According to DFT-PBEsol, a 2D sheet of GaTe has an EA of 3.8 eV.

At the DFT-PBE level, a 2D sheet of Hf$_{2}$TiSnS$_{8}$ shows an EA of 5.8 eV.

At the DFT-HSE06 level, a 2D sheet of InSe (both in-plane lattice constants changed by +1%) shows an EA of 4.4 eV.

According to DFT-PBE, a 2D sheet of HfZr$_{2}$S$_{6}$ (uniaxially strained in-plane by +3%, normal to a shortest lattice vector) has an EA of 5.3 eV.

At the PBEsol+D3(BJ) level, a 2D sheet of InGa$_{5}$Te$_{6}$ (both in-plane lattice constants changed by +2.4%) shows an EA of 3.9 eV.

At the DFT (LDA) level, a 2D sheet of InGaTe$_{2}$ (remark: doubtful) shows an EA of 4.2 eV.

According to DFT-PBE, a 2D sheet of Hf$_{2}$ZrS$_{4}$Se$_{2}$ (uniaxial strain of +3.2% parallel to the shortest primitive vector) has an EA of 5.1 eV.

At the DFT-HSE06 level, a 2D sheet of Ba$_{3}$SnO$_{4}$ (remark: doubtful) shows an EA of 2.5 eV.